DFT results

Calculations on a (010) slab of FrPbBi (No. 44) (10.8-Å-thick slab) with HSE06 yield an ionisation energy of 3.53 eV.
With MGGAC, we obtain for a sheet of ordered InTe₀.₅Se₀.₅ (No. 8) (number of layers: 4) (remark: doubtful) an ionisation energy of 5.63 eV.
Calculations on a (112̄0) slab of barium zirconium oxide (No. 167) (8.9-Å-thick slab) with r²SCAN yield an ionisation energy of 6.11 eV.
Calculations on a (101̄0) slab of MgCd₂Se₃ (No. 164) (10.3-Å-thick slab) with PBEsol yield an ionisation energy of 4.98 eV.
With r²SCAN, we obtain for a (001) slab of cupric tungstate (No. 14) (5.3-Å-thick slab) (remark: not the ground state) an ionisation energy of 7.52 eV.
Calculations on a sheet of AuPS₂ (No. 6) (number of layers: 2) with HSE06+D3 (remark: doubtful) yield an ionisation energy of 5.13 eV.
Calculations on a sheet of Sb6S4Se2Te3 (Cm) (1 layer) with rVV10 (remark: doubtful) yield an ionisation energy of 5.26 eV.
Calculations on a (001) slab of protactinium(IV) chloride (No. 141) (9.4-Å-thick slab) with HSE06 yield an ionisation energy of 6.04 eV.
With SOGGA, we obtain for a (010) slab of CsNa₂F₃ (No. 71) (6.9-Å-thick slab) an ionisation energy of 5.74 eV.
With HSE06, we obtain for a (112̄0) slab of ordered Sc₀.₂In₀.₆Ga₀.₂N (No. 160) (5.2-Å-thick slab) an ionisation energy of 5.27 eV.
Calculations on a (112̄0) slab of YScCSe (No. 160) (8.9-Å-thick slab) with LDA yield an ionisation energy of 4.15 eV.
Calculations on a (010) slab of AgNi₂GaF₈ (No. 65) (10.1-Å-thick slab) with r²SCAN yield an ionisation energy of 6.23 eV.
With HSE06, we obtain for a (010) slab of MgZn₂Se₂Te (No. 8) (8.3-Å-thick slab) an ionisation energy of 6.32 eV.
With HSE06, we obtain for the (001) surface of GdVO4 (I41/a) (5.6 Å film) an ionisation energy of 8.26 eV.
Calculations on a (100) slab of ordered InCl₀.₆I₀.₄ (No. 12) (19.0-Å-thick slab) with SCAN+rVV10 yield an ionisation energy of 5.41 eV.
Calculations on a (010) slab of yttrium orthoniobate (No. 13) (5.4-Å-thick slab) with BLYP yield an ionisation energy of 6.70 eV.